Computed values

Within DFT (PBEsol), N4NbTi2Zr in Pmm2 (remark: without LO-TO splitting) is found to have a top optical phonon of 691 cm⁻¹.
CrB-type BTa (-0.8% biaxial strain in the (001) plane) was studied in MACE-MPA-0 (machine-learned potential), where its energy relative to the unstrained cell equals 3.094 meV/atom and its mean in-plane stress, positive in tension equals -5.540 GPa.
Within PET-OMat-S+D3(BJ) (machine-learned potential), AsBrCl2 in P1 (at 8 GPa) is found to have a volume of 21.9 Å³ per atom.
Within DFT (PBEsol), scrutinyite-type O2Sn (remark: doubtful) is found to have a static permittivity of 13.0. Experiment gives O2Sn (cassiterite, P42/mnm) a static permittivity of 14 (natural mineral, dielectric-liquid separation method).
Within r2SCAN meta-GGA, Ca3S4Sr in P4/mmm (-0.75% uniaxial strain along [110]) is found to have a mean transverse strain of 0.109 %.
Al4As4HgSe in R3m was studied in DFT (PBEsol), where its mean electron mass equals 0.09 electron masses.
NiRu5 in P-6m2 was studied in r2SCAN meta-GGA, where its resistivity times mean free path, ρλ (along c) equals 6.962 10⁻¹⁶ Ω m².
SeSr3Te2 in Immm was studied in PET-OMat-S (machine-learned potential), where its lowest optical phonon at the zone centre (negative if imaginary) equals 63.36 cm⁻¹.